Computed values

monoclinic tantalum tungsten titanium carbide TaWTi6C8 (space group #10) (-2.25% uniaxial strain along [010], other dimensions held) was studied in MACE-MPA-0 (machine-learned potential), where its E_strain equals 9.808 meV per atom and its axial stress under uniaxial loading (tensile positive) equals -13.93 GPa.

Within PET-MAD-S 1.6 (machine-learned potential), hexagonal sodium niobium sulfide NaNbS2 (space group #194) (-2.25% biaxial strain in the (0001) plane) is found to have an E_strain of 11.86 meV per atom and a direction-averaged in-plane stress σip (positive for tension) of -4.786 GPa.

orthorhombic tantalum vanadium oxide Ta3VO10 (space group #38) (+0.8% biaxial strain in the (001) plane) was studied in PET-OMAD-S (machine-learned potential), where its E_strain equals 1.113 meV per atom and its direction-averaged in-plane stress σip (positive for tension) equals 1.363 GPa.

rock-salt germanium(II) telluride (+1.5% biaxial strain in the (001) plane) was studied in MACE-MPA-0 (machine-learned potential), where its E_strain equals 5.239 meV per atom and its direction-averaged in-plane stress σip (positive for tension) equals 1.989 GPa.